DFT results

Calculations on CrOsCo4Al2 (space group R-3m) with hybrid DFT (HSE06) yield a calculated band gap of 0.00 eV.
With hybrid DFT (HSE06), we obtain for Fe2MnPt (space group Fm-3m) a magnetic moment of 2.80 μB per atom.